DFT results

- Y-Pt-In compound Y4PtIn3 (P4/mmm, No. 123): DFT (r2SCAN) formation enthalpy -0.80 eV/atom
- vanadium titanium molybdenum oxide (V2TiMoO8) (Immm, No. 71): DFT (r2SCAN) density of states within about 0.4 eV of the Fermi energy 0.382 states/eV per atom, spin polarization near E_F 97.51 %, maximum spin magnetic moment on a single atom 1.234 μ_B
- FePd2Au (P4/mmm): DFT-PBEsol density of states within about 0.4 eV of the Fermi energy 0.701 states/eV per atom, spin polarization near E_F -52.63 %, maximum spin magnetic moment on a single atom 3.079 μ_B
- monoclinic KLuW2O8, neutral Lu interstitial, 48-atom cell, chemical potentials of the pure elements: hybrid DFT (HSE06) (remark: doubtful: it includes the strain energy of another functional's geometry) defect formation energy 1.70 eV
- palladium platinum selenide (PdPt3Se8) (R-3, No. 148): LDA+SOC density of states within about 0.4 eV of the Fermi energy 0.586 states/eV per atom
- potassium iron sulfide (KFeS3) (R-3m, No. 166): r2SCAN-L mean atomic volume 21.2 Å³ per atom
- magnesium titanium indium nitride (MgTi4InN2) (P-6m2, No. 187), substitutional P impurity at the N site, substitution level 1/8: DFT-PBEsol density of states within about 0.4 eV of the Fermi energy 0.581 states/eV per atom
- Pd-Al compound Pd5Al3 (P63/mcm, No. 193), neutral Pd vacancy (8-fold site), Al-rich case, periodic cell with 32 atoms: DFT-PBEsol defect formation energy 0.28 eV
- NiPtBi2 (P-3m1), (11-20) surface, 8.5 Å film: MACE-MPA-0 (machine-learned potential) specific surface energy 0.64 J m⁻²
- ScTaCr4 (F-43m), neutral Cr vacancy, 24-atom cell, from the pure elements: mBEEF defect formation energy 3.22 eV
- V-W-Cr compound V5W4Cr (P4/mmm, No. 123): DFT-PBEsol elastic tensor component C33 406.9 GPa, elastic tensor component C44 37.01 GPa, Poisson's ratio (Voigt–Reuss–Hill average) 0.390, longitudinal wave speed c_L in a polycrystal 5.191 km/s, shear sound speed (polycrystalline) 2.204 km/s, elastic Debye temperature θ_D 309.6 K
- magnesium yttrium copper germanide (Mg3Y3CuGe2) (P-62m, No. 189), (10-10)-oriented surface, film 6.2 angstroms in thickness: WC (remark: doubtful: it includes the strain energy of another functional's geometry) specific surface energy 1.45 J m⁻²
- Cu2GeSTe2 (Cm, No. 8), neutral antisite Cu on the Ge sublattice, supercell of 30 atoms: hybrid DFT (HSE06) density of states within about 0.4 eV of the Fermi energy 0.322 states/eV per atom
- Nb-Rh-Al compound Nb2RhAl3 (P63/mmc, No. 194), neutral Rh vacancy, 36-atom cell, chemical potentials of the pure elements: DFT (r2SCAN) defect formation energy 3.26 eV
- tantalum tungsten vanadium carbide (Ta2W2VC5) (I4/mmm, No. 139): DFT-PBEsol (remark: without LO-TO splitting) highest-frequency Γ mode without LO–TO splitting 774 cm⁻¹
- L10 VIr (P4/mmm), Sn substituting for Ir, 1 in 16: BEEF-vdW (remark: doubtful: it includes the strain energy of another functional's geometry) ΔE_sub 0.98 eV